Task: estimate the HSE06 result for Ba4PtAg2 (110) (C2/m) (film thickness 9.0 Å) (remark: doubtful: it includes the strain energy of another functional's geometry).
Answer: E_surf 0.49 J/m2

Task: estimate the HSE06+D3(BJ) result for Bi_Te (next to 1 Ti and 2 Zr) in ordered Zr0.5Ti0.5Te2 (P2/m) (1/16 substitution) (remark: doubtful: it includes the strain energy of another functional's geometry).
Answer: ΔE_sub 1.48 eV

Q: What does PBEsol give for Hf3PTe3 (010) (P2_1/m) (film thickness 7.6 Å)?
A: The computed band gap is 0.00 eV.

Task: estimate the PBEsol result for Sr2Cu (101) (I4/mmm) (film thickness 11.0 Å).
Answer: E_surf 0.56 J/m2

Task: estimate the r2SCAN result for V_In⁰ (site 6 of 6) in ordered InAs0.5Sb0.5 (Pm) (24-atom host supercell).
Answer: mean radial displacement of the defect's first coordination shell (positive outward) -0.428 Å and maximum displacement of a host atom from its unrelaxed position 0.904 Å

Q: What does PBEsol give for the (100) surface of Co5Pt4 (I4/mmm) (7.8 Å film)?
A: The magnetic moment is 1.21 μB/atom.

Task: estimate the LDA result for NbRuCu (I4mm).
Answer: average DOS within approximately ±0.2 eV of the Fermi level 0.746 states/eV per atom and average Fermi velocity 2.078 10⁵ m/s

Q: What does PBEsol give for MnFe3 (100) (I4/mmm) (film thickness 6.9 Å) (remark: doubtful)?
A: The magnetic moment is 1.44 μB/atom.

Q: What does HSE06 give for the (110) surface of Zr2NbAg (P4/mmm) (7.2 Å film)?
A: The computed band gap is 0.00 eV.

Q: What does r2SCAN give for MoAs2 (010) (C2/m) (film thickness 4.9 Å)?
A: The average DOS within approximately ±0.2 eV of the Fermi level is 0.591 states/eV per atom.

Q: What does r2SCAN give for CsRbK2PdPtTe4 (P1)?
A: The formation energy referenced to the C2 phases of CsRbK2Pt2Te4 and CsRbK2Pd2Te4 is 1.796 meV atom⁻¹.

Task: estimate the r2SCAN result for TiCoAl (100) (I4mm) (film thickness 8.5 Å).
Answer: workfunction 3.86 eV